Computed values

| Compound | System | Theory | Remark | Smallest bond length d(Cu–Cu) [Å] | Upper end of the Cu–Cu bond-length range [Å] | Surface–adsorbate Cu–Mo bond length [Å] |
|---|---|---|---|---|---|---|
| bare Cu(111) | surface Cu atom (bonded to 9 Cu, and to Mo of the adsorbate; 0.2 Å below the adsorbate-free surface's top heavy atom) beside intact adsorbed MoO2Cl2, coverage 1.14 per nm² | r2SCAN+rVV10 | partly dissociated, with a bond stretched by over 18%; at best metastable, as a reacted form is lower | 2.39 | 2.65 | 2.46 |